First-principles data

Task: estimate the DFT (LDA) result for wurtzite GaN with Mg on 25% of the cation sites and Ge on 25% of the cation sites (stress-free, one quasi-random Ga24Mg12Ge12N48 cell) (remark: the same calculation in r2SCAN+rVV10 missed its lab check).
Answer: optical permittivity perpendicular to c 5.56 and optical permittivity along c 5.75

Q: What does scalar-relativistic MP2 give for an isolated neutral Co–In atom pair (lowest-energy state found, with respect to the isolated atoms) (remark: not checked against measurements; less sure, as one determinant describes the pair poorly)?
A: The interaction energy (1.2 Å apart) is 63.12 eV and the interaction energy (1.4 Å apart) is 24.63 eV.

Task: estimate the r²SCAN + T-matrix and Boltzmann transport result for H in an interstitial position in monoclinic hafnium(IV) oxide (defects of charge -1 at 1×10²⁰ cm⁻³, 300 K, single-mode relaxation time approximation, no scattering by free electrons or holes) (remark: this method missed its lab check on dopants that give free carriers; the defect's scattering is probably a little low; the host's anharmonic force constants fit less well than usual).
Answer: phonon frequency (below which 50% of the heat is carried) 2.2 THz and phonon mean free path (below which 50% of the heat is carried) 39 nm

Task: estimate the DFT (r2SCAN) result for As in an interstitial position in hafnium zirconate (space group #2) (ordered phase of the alloy).
Answer: distance from the As atom to its nearest neighbour, O (charge +5) 1.76 Å, distance from the As atom to its nearest neighbour, O (charge +3) 1.75 Å, distance from the As atom to its nearest neighbour, O (charge -1) 1.92 Å and distance from the As atom to its nearest neighbour, Zr (charge -3) 2.48 Å

Task: estimate the RPBE//r²SCAN+rVV10 result for the etch step (*NH)2(*O)Si(OH) + HCl(g) → (*NH)(*O)SiCl(OH) + *NH2 (HCl breaking the Si-N back bond) on amorphous Si2N2O surface with 1.7 NH2/nm², 3.4 OH/nm² and 3.4 NH/nm² (cleavage of the 1.73 Å bond of the Si initially coordinated by O at 1.62 and 1.66 Å and N at 1.70 and 1.73 Å, cell area 1.18 nm²) (remark: not checked against measurements; its edge-sharing tetrahedra may be unusually reactive; one patch of a glass that a learned potential made; one site of one small amorphous model; the surface is metastable, as it has a lower form).
Answer: reaction energy (from the separated reactants to the product) 0.12 eV

Task: estimate the r²SCAN+rVV10 result for a Cl atom (bonded to 2 Zr of the surface) of reacted SiMe3Cl (split into C3H9Si (on O) and Cl (on Zr)) on bare, unpassivated (-111) surface of the monoclinic polymorph of ZrO2 (surface coverage 0.75 nm⁻²) (remark: other products may be lower).
Answer: shortest bond length Cl-Zr (to the surface) 2.58 Å, longest bond length Cl-Zr (to the surface) 3.12 Å and height above the adsorbate-free surface's top heavy atom 0.9 Å

Task: estimate the DFT (r2SCAN) result for an O atom (bonded to 2 In and 2 Zn at 1.91 to 2.56 Å) in amorphous InGaZnO4 (cooled at 3 K/ps) (defect-free, quenched sample 2) (remark: such values missed their lab check; a learned potential made the glass; the sign means little, as η is near 1).
Answer: quadrupole coupling C_Q of ¹⁷O 3.48 MHz and field-gradient asymmetry η 0.94

Q: What does B2GP-PLYP-D3(BJ)//ωB97X-D3(BJ) give for dissociative ionization of gas-phase LaCl2Br by electron impact to give LaClBr⁺ + Cl + 2e⁻ (remark: not checked against measurements)?
A: The thermochemical threshold energy at 0 K is 11.18 eV.